First-principles data

Calculations on interstitial carbon near the 4H-SiC(0001)/Al2O3 interface (3.1 Å into the amorphous Al2O3 from interface 1, the Si face, (0001), of 4H-SiC against Al2O3, bonded to 1 Al + 2 O at charge +2, bonded to 4 Al at charge -4) with r²SCAN (remark: one site in one model; includes a wider rearrangement of the stack; the defect moves or rebonds away from this site; not converged with the cell's size; its depth differs with its charge; the same calculation in HSE06 missed its lab check) yield a (-3/-4) charge transition level above the VBM of 4H-SiC of 1.89 eV. With HSE06 ΔSCF on r2SCAN+rVV10 geometries, we obtain for a Hf atom (in C6H18HfN3; bonded to 3 N, and to S of the surface) of the adsorbed product of the step S-H* + Hf(NMe2)4 → S-Hf(NMe2)3* + HNMe2 on Ge(100)-(2×1), with one SH and one H on each dimer, and every SH on the same side of the row (coverage 0.78 per nm²) (remark: its lab check passed, but had no case like this; its calibration, in a metal, may not carry over; the product may have lower forms; less sure for a transition metal in a compound) a Hf 4f7/2 core ionization energy (relative to the vacuum level of the surface with no adsorbate, calibrated using one experimental peak) of 20.18 eV. Calculations on one He atom in amorphous SiO_x (x = 1.75) in a supercell of composition Si40O70 (at one cell's lowest site, centred 3.08 Å from the nearest atom of the undisturbed glass, closest contact He to O 3.10 Å) with PBE0-D3(BJ) on r2SCAN+rVV10 geometries (remark: not checked against measurements; the glass is a bond-switching model) yield an insertion energy (from the gas phase, negative when bound) of -0.06 eV. With r2SCAN ΔSCF on r2SCAN+rVV10 geometries, we obtain for a W atom (in F5W; bonded to 5 F, and to O of the surface) of the adsorbed product of the step O-H* + WF6 → O-WF5* + HF on hydroxylated bixbyite In2O3(111), with 3.4 bridging OH per nm² (coverage 0.56 per nm²) (remark: not checked against measurements; the product may have lower forms; less sure for a transition metal in a compound) an initial-state W 4f7/2 chemical shift referenced to W bonded to 6 F atoms in the free WF6 molecule of -2.21 eV. Calculations on the etch step *HfF4 + *O + HF(g) + HF(g) → *HfF4-F + *O-H + HF(g) (HF splitting its H-F bond over HfF4 and O, with a second HF as the proton's relay) on fluorinated m-HfO2(-111) with 18.3 F/nm² (at a site where one Hf atom starts bonded to O at 1.96, O at 1.98, O at 2.22, F at 2.01, F at 2.05, F at 2.14, F at 2.34 Å, 1.31 nm² cell) with ωB97M-V//r2SCAN+rVV10 (remark: not checked against measurements; the product is barely a minimum; the surface is metastable, as it has a lower form) yield a reaction energy to the adsorbed products, referenced to the separated reactants, excluding desorption of 0.11 eV. Calculations on tetragonal (P42/nmc) HfO2 with Sc on 12.5% of the cation sites and compensating vacancies on 3.12% of the O sites (clamped to the polar phase's (001) plane at 0% biaxial strain, in its own lowest orientation, one quasi-random Hf28Sc4O62 cell) with r2SCAN+rVV10 (remark: the tetragonal cell is distorted, and is tetragonal only on average) yield a mean Z* of Sc of 3.91 e, a mean Z* of Hf of 5.18 e and a mean Z* of O of -2.59 e. With r²SCAN, we obtain for substitutional S on the Rh site at the Σ3 (112)[1-10] symmetric tilt grain boundary of CsCl-type RhAl (substituting on the most compressed Rh site, one solute atom per 0.87 nm²) (remark: not checked against measurements) an energy of the segregated solute minus that of the solute on a substitutional site in bulk RhAl of -0.61 eV. With detailed balance with unit sticking on r2SCAN+rVV10//rev-vdW-DF2, we obtain for Rh(100) with adsorbed H2 (remark: the same calculation in rev-vdW-DF2 missed its lab check on binding energies; some starts fell apart, so it may be short-lived) a base-10 logarithm of the desorption rate constant in s⁻¹ at 200 °C of 11.0, a base-10 logarithm of the desorption rate constant in s⁻¹ at 300 °C of 11.0 and a base-10 logarithm of the desorption rate constant in s⁻¹ at 400 °C of 11.0. Calculations on 2H-WSe2 (P63/mmc) with Cl on 2.08% of the Se sites (6.7×10²⁰ cm⁻³) (bulk layered crystal, periodic array of neutral dopants, at the undoped r2SCAN+rVV10 lattice, no spin-orbit coupling) with r2SCAN on r2SCAN+rVV10 geometries (remark: not checked against measurements) yield a n/N_D of 1. With HSE06 on r2SCAN geometries, we obtain for an In atom (with a share of the trapped electrons; neighbours O at 2.06, 2.15 and 2.33 Å; nearest metal Zn at 2.61 Å; 5.18 Å from the defect) at interstitial H (charge -1; as a hydroxyl; nearest metals Zn at 2.3 Å, Zn at 2.3 Å, Zn at 2.5 Å, Zn at 2.5 Å and In at 2.6 Å) in amorphous indium zinc oxide with an atomic In:Zn ratio of 1:5 (remark: such values missed their lab check, which had only other elements; a learned potential made the glass; it may ionize in a larger cell; metals trap two of the electrons, and in HSE06 such forms are almost never as stable as charge +1) a C_Q(¹¹⁵In) of -400 MHz and a η (EFG) of 0.55. Calculations on Al(C2H5)Br2 adsorbed on Al-terminated D023-ZrAl3(110) with r2SCAN+rVV10//rev-vdW-DF2 (remark: the same calculation in rev-vdW-DF2 missed its lab check) yield an energy of adsorption (negative = exothermic) of -2.20 eV and a formation energy ΔE_f with respect to solid aluminum and gaseous HBr, CH4 and H2 of -2.86 eV. With r2SCAN+rVV10//rev-vdW-DF2, we obtain for the reaction Al(N(CH3)2)2(iPr-amd)* → Al(N(CH3)2)2* + iPr-amd* on Al/Cu-terminated η2-CuAl(001) (axes b < c < a) (iPr-amd: N,N'-diisopropylacetamidinate) (remark: the same calculation in rev-vdW-DF2 missed its lab check; DFT didn't follow the whole path) an intrinsic activation energy of the surface step, from the adsorbed reactant of 1.43 eV and a transition-state energy referenced to the vapor-phase reactant of -1.42 eV. With PBEsol (partly with r2SCAN force constants) + T-matrix and Boltzmann transport, we obtain for Fe on Zn's site in ZnInGaO4 (R3m) (ordered model, charge +1, 5 unpaired electrons, no free-carrier scattering, 1e20 defects/cm³, 300 K, relaxation-time approximation) (remark: the same calculation in r2SCAN missed its lab check on dopants that give free carriers; the defect's scattering is probably a little low; leaves out scattering by the defect's spin or reorientation; the real, disordered material conducts heat much less well) a mean free path below which phonons carry 50% of the heat of 170 nm. With r²SCAN, we obtain for Sc,Mo-codoped polar orthorhombic HfO2 (Pca2₁) with 6.25% Sc and 3.12% Mo on the cation sites (stress-free, one quasi-random Hf29Sc2MoO64 cell, single domain, axis 1 the long one and 3 along the polarization as counted from fluorite) (remark: not checked against measurements) a C44 of 93 GPa, a C55 of 86 GPa and a C66 of 129 GPa. Calculations on a bilayer of α-In2Se3-type In2Te3 (fourfold side down) in AbBcA CaAbC stacking (sites lettered from the bottom, anions in capitals) with optB86b-vdW (remark: not checked against measurements; rough, as the gap is nearly or fully closed; a layer's own planes slip at some shifts, so it may keep its form only by symmetry; a layer's own planes begin to slip between the stable stackings; sensitive to the choice of valence shells) yield a ΔE relative to AbBcA BcCaB stacking of 21.70 meV per unit cell. With r2SCAN on PBEsol geometries, we obtain for randomly placed Cu atoms on Al sites in Cu2Al3 (P-3m1) (6.0 per 100 lattice sites, or 10% of the Al sites) an approximate percentage of the projected density of states at E_F on Al atoms of 30 % and an approximate percentage of the projected density of states at E_F on Cu atoms of 70 %. Calculations on the gas-phase formation of SiCl3F and SiHF3 from SiHCl3 and SiF4 via ligand exchange with PBE0-D3(BJ)//ωB97X-D3(BJ) (remark: not checked against measurements) yield an enthalpy of the singlet transition state relative to the separated reactants at 298 K of 180.2 kJ mol⁻¹. Calculations on Sc at the Si position (Sc_{Si}) in orthorhombic Si2CN4 (No. 41) with HSE (remark: a charge may not be stable; the carriers may be the host's own; a further charge may be stable; not checked against measurements) yield a maximum stable charge state, q_max of 1 e. Calculations on N on O's site next to a vacancy of Al in theta-Al2O3 (C2/m) (charge -3, spin 1/2, on the Al site with 4 O at a mean 1.77 Å and the O site with 3 Al at a mean 1.83 Å, about Cs symmetry, nucleus: Al with 4 O at 1.76 to 1.83 Å, 2.47 Å from the atom with the most spin, mean of 2 alike) with HSE (remark: the isotropic part lacks core polarization) yield a smallest-magnitude principal value of the ²⁷Al hyperfine tensor of -4.03 MHz, an intermediate-magnitude principal value of the ²⁷Al hyperfine tensor of -5.89 MHz and an aluminum-27 A-tensor principal value with the largest magnitude of -6.14 MHz. With r2SCAN+rVV10, we obtain for the reaction Si-H + HCl → Si-Cl + H2 of one molecule with one Si-H bond in amorphous Si:H at 10 at.% H concentration (cell composition H12Si108) (at one 1.49 Å bond picked for a low transition state, with the attacked Si bonded to H at 1.49, Si at 2.40, Si at 2.44 and Si at 2.47 Å, and the leaving H to 1 Si) (remark: barely checked against measurements; a learned potential made the glass; other bonds change too; probably about 0.2 eV too low, to judge by coupled cluster on molecules; the highest of 2 saddles; a higher saddle may lie on the way) a transition-state energy above the molecule's lowest state beside the bond of 1.02 eV. Calculations on a Si atom (bonded to 4 Si at 2.38 to 2.48 Å; 1.4 Å from the defect's centre; 0.4 Å into the Si from the interface) at an O vacancy (charge 0; 1.0 Å into the amorphous SiO2 from the interface) in a stack of SiO2-on-silicon system with (111) substrate orientation with HSE06 ΔSCF (remark: atoms' shifts narrowly missed their lab check; one small model of the interface; the frozen core made Si's shifts 12% too large in test molecules) yield a ΔBE (Si 2p, same atom, with defect minus without) of -0.66 eV. With RPBE//r2SCAN+rVV10, we obtain for the reaction Mn* + 2 Cl* + CH3OH(g) → Mn vacancy + MnCl(OCH3)(g) + HCl(g) at a top Mn atom (originally bonded to 5 Cl) on MnCl2(10-14) surface (1.58 nm² cell) (remark: r2SCAN+rVV10 missed its lab check on which materials etch) an overall reaction energy, normalised to the number of atoms removed of 1.86 eV. With r2SCAN+rVV10, we obtain for the band of the bend of OH bonded to Si (mixed with the Si-O stretch of OH bonded to Si; 2 modes per cell) at the reacting site after the step O-H* + HfCl4 → O-HfCl3* + HCl on Si0.5Ge0.5(100), with OH on each dimer's Si and H on its Ge, on alternate sides of the row (1.2 nm² cell) (remark: one random arrangement of the alloy; the product may have lower forms) an intensity-weighted band center in the harmonic approximation of 796 cm⁻¹ and a ν̃_harm with H replaced by ²H of 626 cm⁻¹. With LAK on r2SCAN geometries, we obtain for an O atom (bonded to 2 Ga and 1 Zn; 2.75 Å from the defect) at interstitial H (charge +1; as a hydroxyl; nearest metals Ga at 2.4 Å, Ga at 2.5 Å, Zn at 2.8 Å, In at 3.4 Å and Zn at 3.5 Å) in amorphous oxide with a metal composition of In:Ga:Zn = 1:3:6 (remark: such values missed their lab check; a learned potential made the glass) a ¹⁷O C_Q of 4.74 MHz. Calculations on vacancy-mediated Si diffusion in cubic RuTi intermetallic (No. 221) (on Ru's site, paired with a vacancy of Ru, rich limits set by the pure elements or spontaneous vacancies, ignoring other compounds) with r²SCAN (remark: this method missed its lab check; a structure wasn't relaxed in its final electronic state; an upper bound; diffusion in real samples may be far faster) yield an E_a for diffusion, equilibrium c_v, Ru-rich of 6.71 eV and an E_a for diffusion, equilibrium c_v, Ti-rich of 5.01 eV. Calculations on an O atom (bonded to 2 Ga and 1 Zn at 1.83 to 1.93 Å) (the higher in coupling of 2 such) in amorphous Ga-Zn oxide (Ga:Zn = 2:1) (defect-free, quenched sample 8) with r²SCAN (remark: such values missed their lab check; a learned potential made the glass) yield a ¹⁷O C_Q of 5.27 MHz and a η (EFG) of 0.24. Calculations on CH3CH2OH* → CH3CHOH* + H* on Mo(110) precovered with 8.9 Cl/nm² (1.12 nm² cell) with RPBE//rev-vdW-DF2 (remark: the layer rearranges into a higher form than its reference, and a lower one may exist; only an estimate, as no saddle converged; the top lies below the separated reactants or products) yield a transition-state energy referenced to the vapor-phase reactant of 2.24 eV. With G0W0@r2SCAN + r2SCAN relaxation energies, we obtain for Zr at the Zn position (Zr_{Zn}) in zinc blende ZnS (remark: less sure for a partly filled d or f shell; the host's gap may be too narrow; not converged with the cell's size; not checked against measurements) a transition level ε(2+/+) measured from the VBM of 2.08 eV. Calculations on the reaction CHN(C)CHCHN* → CHCHN* + CHNC* on Co/Si-terminated CoSi2(110) with harmonic transition-state theory on r2SCAN+rVV10//rev-vdW-DF2 (remark: the same calculation in rev-vdW-DF2 missed its lab check on barriers; the barrier may be far too high, as the path may not begin at the reactant's lowest pose) yield a log10 of the backward rate constant in site⁻¹ s⁻¹ at 300 °C and unit coverages of 0.8. With binary-encounter-Bethe (BEB) theory on Hartree-Fock orbitals with an ωB97M-V threshold, we obtain for gaseous PHMe (name: hydrido(methyl)phosphorus) (remark: this method missed its lab check) a total electron ionization (EI) cross-section maximum of 7.18 Å². Calculations on a Ga atom (neighbours O at 1.82, 1.89 and 1.89 Å; H at 1.58 Å; nearest metal In at 2.87 Å; 1.58 Å from the defect) at an O vacancy holding one H (charge 0; as H on metal; the missing O was bonded to 1 In and 2 Ga; nearest metals Ga at 1.8 Å, Ga at 1.9 Å, In at 2.5 Å, In at 3.3 Å and Ga at 3.4 Å) in amorphous indium gallium oxide with an atomic In:Ga ratio of 1:2 with HSE06 on r2SCAN geometries (remark: a learned potential made the glass; this form is never the stable one in HSE06) yield a s-like net spin within the atom's PAW radius of 0.034 electrons, an α minus β p-electron population in the atom's PAW sphere of 0.036 electrons and a spin-up minus spin-down d occupation in the atom's PAW sphere of 0.002 electrons. Calculations on an ordered monolayer of the carboxylic acid C12H25NO2 (R-COOH → RCOO* + ½ H2, R = 11-aminoundecyl) on bare Ru(0001) substrate (5.29 molecules per nm², 1 per cell) with rev-vdW-DF2 (remark: this kind of calculation missed its lab check; such changes were mostly too negative) yield a work function shift ΔΦ on coating of -2.25 eV.